Calculated properties

Q: What does binary-encounter-Bethe (BEB) theory on G0W0 levels//ωB97X-D3(BJ) give for gaseous SnH3I (name: trihydridoiodotin) (remark: not checked against measurements)?
A: The electron-impact ionisation rate coefficient for Maxwellian electrons at kT = 2 eV is 5.2e-16 m³/s, the electron-impact ionisation rate coefficient for Maxwellian electrons at kT = 3 eV is 3.9e-15 m³/s, the electron-impact ionisation rate coefficient for Maxwellian electrons at kT = 5 eV is 2.2e-14 m³/s and the electron-impact ionisation rate coefficient for Maxwellian electrons at kT = 10 eV is 9.9e-14 m³/s.

Task: estimate the r2SCAN on r2SCAN+rVV10 geometries result for one He atom in La$_{2}$Si$_{2}$O$_{7}$ in the amorphous state (energetically preferred site in one glass model, centered 2.72 Å from the nearest atom of the unperturbed network, closest approach He–O at 2.74 Å) (remark: not checked against measurements; a learned potential made the glass).
Answer: gas insertion energy E$_{ins}$ (w.r.t. the free gas, negative for binding) 0.05 eV

Q: What does optB88-vdW//rev-vdW-DF2 give for Mo((CH3)3CN)2(N(CH3)2)2 adsorbed on Si-terminated tetragonal MoSi2(112) precovered with 4.8 CH3 per nm² (1.65 nm² cell) (remark: the same calculation in rev-vdW-DF2 missed its lab check on clean surfaces)?
A: The adsorbate binding energy (negative = attractive) is -0.86 eV.

Task: estimate the HSE06 result for an O vacancy adjacent to a S atom occupying an O lattice site in baddeleyite-type HfO$_{2}$ (O sites with 3 Hf ligands, mean bond length 2.08 Å, and 3 Hf ligands, mean bond length 2.08 Å, net spin moment 1 μB when the charge is +1 and 0 μB when it is 0, metastable geometry at charge 0) (remark: the host also self-traps holes; such values missed their lab check).
Answer: emission FWHM at 0 K for hole capture in charge state 0 0.46 eV

Task: estimate the DD-PBE0 on HSE06 geometries result for a Ni atom occupying a Si lattice site in β-SiC (3C polytype, charge 0, spin 1, about Cs symmetry, nucleus: Ni with 4 C at 1.95 to 1.96 Å, part of the defect and with the most spin) (remark: transition-metal guests' couplings missed their lab check; the orbital term is left out, and may be large).
Answer: ⁶¹Ni anisotropic hyperfine coupling (A$_{∥}$ − A$_{iso}$)/2 23.9 MHz

Task: estimate the PBEsol result for the band of the C-C stretch of CH bonded to two C (mixed with the bend of CH bonded to two C; the highest in wavenumber of 4 such; one mode per cell) at the reacting site after the step RuCp2 → Ru(C5H5)* + C5H5* on bare Al(111) surface (simulation cell of 1.1 nm²) (remark: such values missed their lab check in r2SCAN+rVV10; the product may have lower forms).
Answer: harmonic frequency ω 1424 cm⁻¹

Task: estimate the PBEsol on HSE06 geometries result for a Rh atom occupying a Si lattice site in beta-Si$_{3}$N$_{4}$ [P6$_{3}$/m] (charge 0, spin 1/2, about Cs symmetry, nucleus: Rh with 4 N at 1.84 to 2.00 Å, part of the defect and with the most spin) (remark: transition-metal guests' couplings missed their lab check; the orbital term is left out, and may be large).
Answer: ¹⁰³Rh isotropic hyperfine parameter a 17.9 MHz and anisotropic ¹⁰³Rh hyperfine constant b (A∥ = a + 2b) 14.1 MHz

Task: estimate the optB88-vdW//rev-vdW-DF2 result for Ir(EtCp)(cod) adsorbed on Ir(211) precovered with 7.7 CO per nm² (1.82 nm² cell, cod: 1,5-cyclooctadiene) (remark: the same calculation in rev-vdW-DF2 missed its lab check on clean surfaces).
Answer: adsorbate binding energy (negative = attractive) -2.07 eV

Task: estimate the PBEsol result for B diffusion along the coincidence interface of Rh(111) with Al-terminated α-Al$_{2}$O$_{3}$(0001) (3:1 heterointerface supercell, azimuthal angle 30°, misfit strain of -2.2% and -2.2% accommodated in Al$_{2}$O$_{3}$) (remark: the same calculation in r2SCAN missed its lab check; an idealized interface; the cell's two interfaces act on each other across the thin layer).
Answer: diffusion barrier of interstitial B along [$\bar{1}$01] 1.48 eV and diffusion barrier of interstitial B along [1$\bar{2}$1] 1.48 eV

Q: What does DD-r2SCAN give for a Se atom occupying an O lattice site in beta-Ga$_{2}$O$_{3}$ [C2/m] (O site with 4 Ga ligands, mean bond length 2.01 Å, net spin moment 1 μB when the charge is +5 and 0 μB when it is +4) (remark: it has rearranged away from the named sites; one charge is never the lowest (negative U); an unsure charge correction)?
A: The ΔQ in the one-dimensional configuration coordinate diagram (+5/+4) is 3.11 amu^½ Å and the max. atomic displacement, +5/+4 is 0.20 Å.

Q: What does rev-vdW-DF2//r2SCAN+rVV10 give for the reaction Zr(OiPr)* + 3 F* → Zr vacancy + ZrF3(OiPr)(g) at a top Zr atom (originally bonded to 6 F; already out on the surface, 6.4 Å from its lattice site) on fluorinated m-ZrO$_{2}$($\bar{1}$11) with 18.0 F/nm² (rebuilt surface, 1.33 nm² simulation cell) (remark: not checked against measurements; includes a rearrangement of the surface; the surface has many rebuilt forms, and lower ones may exist; the surface is metastable, as it has a lower form)?
A: The desorption energy of the volatile etch product is 1.92 eV.

Task: estimate the HSE06 result for a Zn atom occupying a Ga lattice site adjacent to a Cd atom occupying a Ga lattice site in zincblende GaP [F$\bar{4}$3m] (charge -1, spin 1/2, about Cs symmetry, nucleus: P with 3 Ga at 2.33 to 2.35 Å and 1 Cd at 2.51 Å, 4.07 Å from the atom with the most spin) (remark: the isotropic part lacks core polarization).
Answer: ³¹P A-tensor principal component of least magnitude 8.08 MHz, ³¹P hyperfine parameter A$_{yy}$ (principal value of intermediate magnitude) 9.20 MHz and largest-magnitude principal value of the ³¹P hyperfine tensor 113 MHz

Task: estimate the PBEsol on r2SCAN+rVV10 geometries result for the anatase polymorph of TiO$_{2}$ with substitution of 1 Ti by B and 1 O by F in every 16 formula units (lowest in energy of the arrangements tried, cell shape and volume relaxed, space group P1, parent anatase cell axes with a ≤ b) (remark: this method missed its lab check).
Answer: optical dielectric constant ε$_{opt}$ (E ∥ a) 6.43, high-frequency dielectric constant along b 6.22 and ε$_{∞}$ along c 6.00

Task: estimate the result of a mean-field microkinetic model on optB88-vdW//rev-vdW-DF2 (worse than guessing on published processes) for thermal ALD of Mo on Mo(110) from Mo(CO)6, then NH3 (doses: 10 Pa for 2 s then 100 Pa for 10 s, with 5 s purges) (remark: this model missed its lab check; the model has no sink for the precursor's carbon, so any that stays limits growth; saturation is unsure, as dense layers rebuild the surface; unlimited, CVD-like growth from an endless supply of gas, with solid C favoured).
Answer: net growth per cycle (GPC) of Mo at 300 °C 4000 atoms/nm²

Q: What does B3LYP-D4/C-PCM give for the third transition state in the aqueous cleavage of the In-O bond of In(OH)2(H2O)-OSi(OH)3 (a cluster model of a silicate of In) by HF with H3O⁺ (3 further explicit waters, etchant at 1 mol/L, its parts already together, a path on which the metal first binds the new group; at this point: In-O breaks)?
A: The length of the In–O bond to the leaving group is 2.645 Å and the imaginary frequency magnitude is 56 cm⁻¹.

Task: estimate the HSE06 result for a Sr atom occupying a Zr lattice site adjacent to a N atom occupying an O lattice site in monoclinic ZrO$_{2}$ (charge +2, spin 1/2, on the O site with 3 Zr at a mean 2.09 Å, about C1 symmetry, nucleus: Sr with 7 O at 2.28 to 3.05 Å, part of the defect, 3.39 Å from the atom with the most spin) (remark: the isotropic part lacks core polarization).
Answer: isotropic ⁸⁷Sr hyperfine coupling constant -0.34 MHz and dipolar hyperfine coupling constant T of ⁸⁷Sr (A∥ = a$_{iso}$ + 2T) -0.16 MHz

Q: What does rev-vdW-DF2 give for a single W-for-Si substitution 5.1 Å under the mixed Si–Ti termination of Ti$_{5}$Si$_{3}$(0001) (remark: this method missed its lab check on pure metals; run without spin, though it may be magnetic)?
A: The E$_{sub}$ (W replacing Si, solid W and Si as references) is 3.15 eV.

Task: estimate the r2SCAN+rVV10 result for a lone Mn adatom on 3% biaxially compressed Cu(100).
Answer: nearest Cu neighbor distance at the minimum-energy binding site 2.52 Å, adsorption height at the most stable site, measured from the clean surface's topmost atom 1.84 Å, Bader charge at the preferred adsorption site 0.55 e and adatom local spin magnetic moment, magnitude, by Hirshfeld analysis at the energetically most favorable site 4.75 Bohr magnetons

Task: estimate the rev-vdW-DF2 result for an ordered monolayer of the carboxylic acid C11H5F17O2 (R-COOH → RCOO* + ½ H2, R = 1H,1H,2H,2H-perfluorodecyl) on bare CoSi2(111), ending in a Si-Co-Si trilayer (remark: not checked against measurements; a small difference, which magnifies errors).
Answer: energy change per molecule added on taking the packing density from 2.34 to 2.73 per nm² (negative if energy is released) -1.2 eV and energy change per molecule added on taking the packing density from 2.73 to 3.28 per nm² (negative if energy is released) -2.5 eV

Q: What does r2SCAN+rVV10 give for the reaction Si-O + NH3 → Si-NH2 + H-O of one molecule with one Si-O bond in amorphous Hf2Si2O5N2 (at one 1.61 Å bond picked for a low transition state, with the attacked Si bonded to 3 O and 1 N, and the leaving O to 1 Si and 1 Hf at an angle of 166° to the bond, in the product) (remark: a learned potential made the glass; other bonds change too; the attacked bond doesn't fully break)?
A: The distance of the departing oxygen atom from the attacked silicon atom is 1.72 Å, the distance between the attacked Si and the N of the molecule is 1.95 Å, the distance between the N of the molecule and the transferred H is 3.26 Å and the separation between the departing oxygen and the hydrogen being transferred is 0.98 Å.

Task: estimate the PBEsol ΔSCF on r2SCAN+rVV10 geometries result for an F atom (bonded to C, and to Al of the surface; one of 2 alike) of intact adsorbed hexafluoroacetylacetone (enol) on bare (0001) surface of α-Al$_{2}$O$_{3}$ (0.73 nm⁻² coverage) (remark: not checked against measurements; at best metastable, as a reacted form is lower; a bond of the surface opens).
Answer: core-level F 1s binding-energy shift (relative to F bonded to C in gaseous Hhfac, a weighted mean over 4 such atoms) -0.76 eV

Q: What does TASK on r2SCAN geometries give for Pb-substituted 3C-SiC (F-43m, 1.56% of the C sublattice, dopant concentration 7.6×10²⁰ cm⁻³) (neutral dopants in a periodic supercell, undoped r2SCAN lattice parameters, without SOC) (remark: not checked against measurements)?
A: The theoretical second in-gap impurity band from the bottom, centroid E − E$_{VBM}$ is 1.24 eV, the theoretical lower band edge of the next-to-lowest impurity band in the gap, above E$_{V}$ is 1.06 eV, the theoretical top of the second-lowest impurity band in the gap above the valence band edge is 1.43 eV, the occupation of the second-lowest in-gap impurity band is 100 %, the fraction of the second-lowest impurity band in the gap localized on Pb is 32 % and the share on Pb's neighbours of the second-lowest impurity band in the gap is 20 %.

Q: What does r2SCAN+rVV10 give for the etch step (*Ge)(*GeH)2Ge• + Br2(g) → (*Ge)(*GeH)2GeBr + Br(g) (the dangling bond taking Br from Br2) on H/Ge(110) at a coverage of one H on every top-layer Ge atom (in-plane cell area of 1.36 nm²)?
A: The change in outward dipole moment per cell after the reaction step and removal of any gaseous product, relative to the surface before the step is -0.16 e Å.

Q: What does ωB97M-V/SMD//B3LYP-D4 give for the aqueous oxidation of the Si-Si bond of SiH-Si at a corner of a ten-atom cage cut from silicon and capped with H, as on a (111) face (a cluster model of silicon) by H2SO5 (3 extra explicit H2O, preassociated etchant at 1 mol/L, concerted oxidation) (remark: this method missed its lab check; the change with temperature is unreliable)?
A: The ΔG‡(80 °C, largest rise from reactants or any earlier minimum) is 152.4 kJ/mol, the log₁₀(k$_{TST}$/s⁻¹) per bond (80 °C, [preassociated etchant] = 1 M) is -9.7, the ΔG‡(130 °C, largest rise from reactants or any earlier minimum) is 162.0 kJ/mol and the log₁₀(k$_{TST}$/s⁻¹) per bond (130 °C, [preassociated etchant] = 1 M) is -8.1.